- fluorinated rutile SnO2(110) slab with 9.3 surface F per nm², reaction Sn* + 4 F* + Hacnac(g) → Sn vacancy + SnF3(acnac)(g) + HF(g) (acnac = 4-iminopent-2-en-2-olate) at a top Sn atom (originally bonded to 5 O and 1 F), 1.29 nm² cell: r2SCAN+rVV10 (remark: this method missed its lab check on which materials etch; sensitive to the slab's thickness) overall reaction energy per removed atom 5.25 eV
- (110) surface of CuCl, reaction Cu* + Cl* + 2 PMe3(g) → Cu vacancy + CuCl(PMe3)2(g) at a top Cu atom (originally bonded to 3 Cl), 1.60 nm² cell: r2SCAN+rVV10 (remark: not checked against measurements; the whole slab distorted, so it may not be the real surface) overall reaction energy per removed atom -0.57 eV
- sixfold-coordinated site on ScF3(100), reaction Sc* + 3 F* + TMEDA(g) → Sc vacancy + ScF3(TMEDA)(g) (TMEDA = tetramethylethylenediamine) at a top Sc atom (originally bonded to 6 F), 1.62 nm² cell: HSE06-D3(BJ)//r2SCAN+rVV10 (remark: not checked against measurements; includes a rearrangement of the surface; the vacancy's form may be peculiar to r2SCAN+rVV10) overall reaction energy per removed atom 2.82 eV
- SrF2(111), reaction Sr* + 2 F* + HCOOH(g) → Sr vacancy + SrF(HCOO)(g) + HF(g) at a top Sr atom (originally bonded to 7 F), 1.29 nm² cell: rev-vdW-DF2//r2SCAN+rVV10 (remark: r2SCAN+rVV10 missed its lab check on which materials etch) overall reaction energy per removed atom 5.87 eV
- (110) surface of ZnF2, reaction Zn* + 2 F* + Hacnac(g) → Zn vacancy + ZnF(acnac)(g) + HF(g) (acnac = 4-iminopent-2-en-2-olate) at a top Zn atom (originally bonded to 5 F), 1.65 nm² cell: rev-vdW-DF2//r2SCAN+rVV10 (remark: r2SCAN+rVV10 missed its lab check on which materials etch) overall reaction energy per removed atom 2.63 eV
- beta-ZrF4 (-111), reaction Zr* + 4 F* + 3 Zn(C2H5)2(g) → Zr vacancy + ZrF(C2H5)3(g) + 3 ZnF(C2H5)(g) at a top Zr atom (originally bonded to 6 F), 1.80 nm² cell: RPBE//r2SCAN+rVV10 (remark: r2SCAN+rVV10 missed its lab check on which materials etch) overall reaction energy per removed atom 4.35 eV
- solid GaF3 (space group R-3c), etch reaction GaF3(s) + NMe3(g) → GaF3(NMe3)(g): ωB97M-V//r2SCAN+rVV10 (remark: only r2SCAN+rVV10 has a lab check's verdict) overall reaction energy per removed atom 0.79 eV
- (10-10) surface of LaCl3, reaction La* + 3 Cl* + HCOOH(g) → La vacancy + LaCl2(HCOO)(g) + HCl(g) at a top La atom (originally bonded to 8 Cl), 1.96 nm² cell: HSE06-D3(BJ)//r2SCAN+rVV10 (remark: r2SCAN+rVV10 missed its lab check on which materials etch) overall reaction energy per removed atom 4.91 eV